## PaCoGe in F-43m, start: HSE06, carriers: holes
G₀W₀@HSE06, with spin-orbit coupling where it matters, averaged at 300 K, over all directions results
mean hole mass by G0W0: 0.59 mₑ